Computed values

## hydroxylated α-Al2O3 substrate, (0001) face, bridging OH site density 15.3 nm⁻², reaction O-H* + Cu(hfac)2 → O-Cu(hfac)* + Hhfac (first ligand exchange), 1.37 nm² slab cell
ωB97M-V//r²SCAN+rVV10 results
remark: r2SCAN+rVV10 missed its lab check on barriers
effective energy barrier including the desorption step (largest climb from any state to any later state): 2.38 eV

## polar orthorhombic (Pca21) HfO2 with La on 6.25% of the cation sites and compensating vacancies on 1.56% of the O sites, (001) film at +2% biaxial strain, one quasi-random Hf30La2O63 cell, lowest unconstrained path found for polarization reversal in 32 formula units
r²SCAN results
remark: not checked against measurements
switching barrier E_b: 38.9 meV per formula unit

## perovskite BaTiO3 with 2 Er for Ti and 1 O vacancy in 8 formula units, lowest arrangement found, stress-free, space group P1, pseudocubic axes a ≤ b ≤ c, single domain at 0 K and fixed strain
r²SCAN+rVV10 with PBEsol's Born charges and ε∞ results
remark: this method missed its lab check
⟨ε_s⟩: 26.0
static dielectric constant along a: 25.7
b-axis static dielectric constant: 25.7
static relative permittivity along the c axis: 26.5

## monoclinic hafnium oxide, W_i center, overall spin moment 0 μB when the defect charge is +2, 1 μB when it is +1
HSE06 results
remark: the host also self-traps holes; such energies were too low in their lab check
vertical emission energy for radiative hole capture at charge state +1: 2.62 eV
vertical photoionization energy for hole emission from charge state +2: 5.30 eV

## wurtzite cadmium sulfide, Sc_Cd center
r²SCAN+rVV10 results
Bader charge of the Sc atom in charge state +1: 1.87 e

## Si0.5Ge0.5(100)-(2×1) with one H per dimer atom and 6.5 Cl per nm² substituted for H, recoil ejection of GeCl from the surface, GeCl launched as a whole with 7.902 eV along the outward normal, its Ge having 3 bonds to surface Si and lying 2.09 Å below the outermost atom, 1.22 nm² surface cell, T = 0 K, single trajectory
r²SCAN molecular dynamics results
net restoring force F acting on the recoiling GeCl at 14.89 fs: 3.08 eV/Å
net restoring force F acting on the recoiling GeCl at 30.22 fs: 4.06 eV/Å
net restoring force F acting on the recoiling GeCl at 47.61 fs: 2.86 eV/Å
net restoring force F acting on the recoiling GeCl at 72.01 fs: 1.33 eV/Å
net restoring force F acting on the recoiling GeCl at 95.86 fs: 1.16 eV/Å
net restoring force F acting on the recoiling GeCl at 127.66 fs: 0.92 eV/Å

## polar orthorhombic (Pca21) Hf0.5Zr0.5O2 with Sn on 6.25% of the cation sites, clamped to the polar phase's (001) plane at 0% biaxial strain, in its own lowest orientation, one quasi-random Hf15Zr15Sn2O64 cell
r²SCAN results
remark: not checked against measurements
relative energy (polar Pca2_1 film = 0): 0.0 meV per formula unit

## beta-silicon nitride (P6_3/m, hexagonal), Mg_Si-Si_N associate, N site with Si coordination number 3 and average bond distance 1.73 Å, supercell moment 0 μB for charge +1, 1 μB for charge 0
r²SCAN + one-dimensional multiphonon theory with HSE06 coupling results
remark: other routes probably dominate; such values missed their lab check badly, and real capture can be far faster
direct NMP electron capture cross section, 300 K, charge state +1: 2.5e-20 cm²
direct NMP hole capture cross section, 300 K, charge state 0: 2.9e-21 cm²